crystal	space group	system	method	remark	surface energy per unit area [J m⁻²]
magnesium rhodium silicide (Mg₂RhSi)	P6₃/mmc	(101̄0) slab, 10.8 Å film	MACE-MPA-0 (machine-learned potential)	-	1.33
LuHOSe	P2₁/m	(010) slab, 3.9 Å film	HSE06 hybrid DFT	-	0.47
Sr2Ag2PBi	P3m1	(11-20) surface, 6.9 Å film	HISS	doubtful: it includes the strain energy of another functional's geometry	0.50
Mg-Pt-Sn compound Mg₂PtSn	P6₃/mmc	(0001) slab, 12.6 Å film	AM05	-	1.09
magnesium cadmium zinc sulfide (Mg₂Cd₂ZnS₅)	Cm	(010) slab, 8.0 Å film	DFT (PBEsol)	-	0.51
Ta-Fe-Pt compound TaFePt₂	I4/mmm	(100) slab, 3.8 Å film	r2SCAN meta-GGA	doubtful	2.48
strontium copper silicide (Sr₂CuSi)	R3m	(112̄0) slab, 8.3 Å film	HSE06 hybrid DFT	doubtful: it includes the strain energy of another functional's geometry	0.66
calcium palladium nickel phosphide (CaPdNiP₂)	I4̄m2	(100) slab, 6.0 Å film	MS-B86bl	doubtful: it includes the strain energy of another functional's geometry	0.99
Ni-Al compound NiAl₅	P3̄m1	(112̄0) slab, 5.6 Å film	MACE-MPA-0 (machine-learned potential)	-	1.08
hafnium indium nitride (Hf₆In₂N)	P3̄m1	(0001) slab, 10.2 Å film	DFT (PBEsol)	-	1.90
δ-Pd2Al3	P-3m1	(11-20) surface, 4.2 Å film	optPBE-vdW	-	1.36
Ti-Cu compound TiCu₂	P6₃/mmc	(101̄0) slab, 8.3 Å film	PET-OMat-S (machine-learned potential)	-	1.67